Calculated properties

At the RPBE//rev-vdW-DF2 level, the reaction Mo((CH3)3CN)2(CH3NCH2)(N(CH3)2)* → Mo((CH3)3CN)2(N(CH3)2)* + CH3NCH2* on Mo(321) (remark: this method puts whole depositions too far uphill) shows a reaction energy with each species adsorbed separately of -1.80 eV.
At the r²SCAN+rVV10 level, the ligand transfer Cl* + CH3COOH → CH3COO* + HCl, which hands CH3COO to a top Hf atom (originally bonded to 4 O and 3 Cl) on Cl-terminated m-HfO$_{2}$($\bar{1}$11) (9.2 Cl nm⁻²) (1.31 nm² surface cell) (remark: not checked against measurements; a far lower form of the product probably exists; includes the strain of a crowded layer; the product has a lower form) shows an energy change of reaction, separated reactants to products after desorption of 0.06 eV and a product desorption energy of 0.32 eV.
At the r²SCAN on r²SCAN+rVV10 geometries level, the reaction Si-Si + H2O → Si-OH + H-Si of one molecule with one Si-Si bond in a-SiOₓ (x = 1.5, Si$_{44}$O$_{66}$ model) (at one 2.41 Å bond picked for a low transition state, with the attacked Si bonded to 2 O and 2 Si, and the leaving Si to 4 Si at angles of 97°, 118° and 121° to the bond) (remark: the same calculation in r2SCAN+rVV10 missed its lab check on reaction energies; the glass is a bond-switching model) shows an energy change on reaction, starting from the free gas and the gas-free glass (negative when favoured) of -0.14 eV.
At the rev-vdW-DF2//r²SCAN+rVV10 level, the reaction Hf-N-H* + Si2Cl6 → Hf-N-Si(SiCl3)Cl2* + HCl (next cycle's ligand exchange; following N-H* + HfCl4 → N-HfCl3* + HCl and then N-HfCl3* + NH3 → N-HfCl2(NH2)* + HCl and then N-HfCl2(NH2)* + NH3 → N-HfCl(NH2)2* + HCl and then N-HfCl(NH2)2* + NH3 → N-Hf(NH2)3* + HCl; the grafted Hf is bonded to one N and two NH2 of the surface; SiCl3 = trichlorosilyl) on β-Si$_{3}$N$_{4}$(0001) terminated with 6.0 NH$_{2}$ and 6.0 NH groups per nm² (1.50 nm² surface cell) (remark: not checked against measurements; the by-product is still bonded) shows a ΔE$_{rxn}$ from the separated reactants to the adsorbed products, prior to desorption of -1.11 eV and a desorption energy of the gaseous product of 0.60 eV.
According to r²SCAN+rVV10, the reaction SiCl4 → SiCl3* + Cl* (opening one of the surface's Si-O bonds) on dried a-SiO$_{2}$ with strained, exposed Si sites and 1.4 free OH/nm² (1.45 nm² supercell) (remark: not checked against measurements; one patch of a glass that a learned potential made; the slab has a lower form) has a reaction energy with the products still adsorbed, referenced to the separated reactants of -1.40 eV.
At the HSE06-D3(BJ)//r²SCAN+rVV10 level, the reaction Bi (adatom) + P (top layer) → Bi (top layer) + P (adatom) (an adatom's exchange into the top layer) on clean GaP(110) (1.25 nm² cell) (remark: not checked against measurements) shows an energy of reaction of 1.14 eV and a reaction energy to the product at the most stable site found of 1.04 eV.
At the optB88-vdW//rev-vdW-DF2 level, *SiF(CH$_{3}$)$_{2}$ → *Si(CH$_{3}$)$_{2}$ + *F over Ru(0001) (remark: not checked against measurements) shows a reaction energy with each species adsorbed separately of 0.63 eV.
According to RPBE//rev-vdW-DF2, the bond scission of adsorbed Mo(CO)4 that gives Mo(CO)3* and CO* on the Si-terminated (110) surface of Mo3Si (remark: this method puts whole depositions too far uphill) has a reaction energy with each species adsorbed separately of -0.69 eV.
According to rev-vdW-DF2, I atom transfer from adsorbed SiH$_{2}$I to the Si-terminated CoSi$_{2}$(111) surface, leaving SiH$_{2}$* (remark: not checked against measurements) has a reaction energy with each species adsorbed separately of -0.37 eV.
According to rev-vdW-DF2//r²SCAN+rVV10, the reaction [C6H17N2Si]* + HfCl4 → Cl* + [C6H17N2Si]HfCl3* at a full inhibitor layer of bis(dimethylamino)dimethylsilane (bound by SiMe2(NMe2)2 → SiC6H17N2* + ½ H2; 0.7 per nm²) on bare Co(0001) (1.47 nm² cell) (remark: not checked against measurements; other bonds change too) has a reaction energy with the products still adsorbed, referenced to the separated reactants of -1.55 eV.
According to rev-vdW-DF2, *RhF$_{3}$ → *RhF$_{2}$ + *F over Rh(111) (remark: this method puts whole depositions too far uphill) has a reaction energy with each species adsorbed separately of -0.05 eV.
At the optB88-vdW//rev-vdW-DF2 level, N,N'-dimethylacetamidinate (Me-amd) dissociation Al(Me-amd)I2* → AlI$_{2}$* + Me-amd* on Al/Ir-terminated IrAl(110) (Me-amd: N,N'-dimethylacetamidinate) (remark: this method puts whole depositions too far uphill; an adsorbate has partly split) shows a reaction energy with each species adsorbed separately of 0.38 eV.